Computed values

crystal  symmetry  system  method  work function φ [eV]
NbWMo  -  (010) slab, thickness t ≈ 9 Å (ordered-cell indices), Ta substitution at the outermost Mo sites  GGA-PBE  4.7
RuIr  Pmmn  (001) surface, 14.2 Å film  GGA-PBE  4.7
RuZnB4(110)  Pmm2, no. 25  d_slab = 7.3 Å  GGA-PBE  4.4
Ru  -  (0001) slab, approx. thickness 9 Å, Mo instead of the outermost Ru  PBEsol+SOC  5.0